Calculated properties

Q: What does ωB97M-V/SMD//B3LYP-D4 with no outer waters give for the aqueous [As(H3SiO4)2(OH)] complex (trigonal pyramidal, singlet, ligand bound by 2 O, protonated at O ×6; ligand, in any protonation state: silicate)?
A: The lowest Wiberg bond order from As to the ligand's O is 0.72, the highest Wiberg bond order from As to the ligand's O is 0.78 and the Wiberg bond order from As to hydroxide is 0.79.